Calculated properties

## VNbW$_2$C$_2$ (Pm)
GGA-PBEsol results
isotropic aggregate V$_P$: 6.421 km/s
transverse sound velocity v$_t$ of the polycrystalline aggregate: 3.671 km/s
Debye characteristic temperature from elastic data: 526.7 K

## WMoO4 (Imm2)
SCAN+rVV10 results
remark: doubtful: it includes the strain energy of another functional's geometry
ΔH$_f$: -1.63 eV atom⁻¹

## rutile GeO$_2$, -2% uniaxial strain along [001]
PBEsol on HSE06 bands + SOC results
μ$_n$ (directional avg., T = 300 K): 364.9 cm²/Vs
μ$_n$ (∥ stress, 300 K): 455.1 cm²/Vs
mean electron mobility transverse to the applied stress at 300 K: 319.8 cm²/Vs

## Ni$_3$Sb (P6$_3$/mmc)
r2SCAN-L results
average DOS within approximately ±0.4 eV of the Fermi level: 0.834 states/eV per atom

## Al$_3$PAs$_2$ (Imm2)
PET-OMat-S (machine-learned potential) results
Debye characteristic temperature from elastic data: 420.4 K

## MnPt$_2$Ni$_2$ (C2/m)
r²SCAN results
cell parameter a: 4.678 Å
unit cell dimension b: 2.702 Å
cell length c: 10.71 Å
volumetric mass density: 13.95 g cm⁻³
mean distance to the closest neighbouring atom: 2.556 Å
mean separation ⟨d⟩ between manganese and its 12 closest neighbors: 2.602 Å

## Cu$_4$SiP (R-3m)
HSE results
theoretical E$_g$: 0.00 eV

## In$_4$P$_3$Sb (I-42m)
PET-OMat-S (machine-learned potential) results
remark: without LO-TO splitting
highest phonon wavenumber at q = 0 (without LO–TO splitting): 302 cm⁻¹

## Hf3PbC (Cmcm)
HSE12s results
theoretical E$_g$: 0.00 eV

## CaRuSi$_2$ (P4/mmm)
GGA-PBEsol results
bulk modulus B$_0$: 117 GPa

## Sr$_2$ScNbO$_6$ (Fm-3m)
HSE results
theoretical smallest direct gap: 4.330 eV

## RaSrSTe (R3m), +3% uniaxial strain along [0001]
r²SCAN results
theoretical smallest direct gap: 2.456 eV

## Sr$_4$Au$_2$N (I4/mmm)
PET-OMat-S (machine-learned potential) results
V/N: 30.2 Å³ per atom

## Si$_2$Ge$_3$C (Imm2)
r²SCAN results
cell parameter a: 3.681 Å
unit cell dimension b: 11.12 Å
cell length c: 5.241 Å
volumetric mass density: 4.430 g cm⁻³
mean distance to the closest neighbouring atom: 2.141 Å
distance from carbon to the closest atom in its first coordination shell: 2.000 Å

## VZnGa$_2$ (P4/mmm)
HSE results
transverse sound velocity v$_t$ of the polycrystalline aggregate: 2.934 km/s
Debye characteristic temperature from elastic data: 395.2 K

## Li6YLuAs4 (C2/m)
PET-MAD-S 1.6+D3(BJ) (machine-learned potential) results
V/N: 16.6 Å³ per atom